Compound  Symmetry  Case  Method  Remark  ΔEf [eV]
NbMoN2  Pmm2, #25  neutral native nitrogen interstitial, 32-atom supercell, referenced to the pure elements  PW91  doubtful: it includes the strain energy of another functional's geometry  3.35
MoVS2Se2  P-6m2, #187  neutral molybdenum antisite on the vanadium site, 24-atom supercell, referenced to the pure elements  PET-OMat-S (machine-learned potential)  doubtful: it includes the strain energy of another functional's geometry  0.06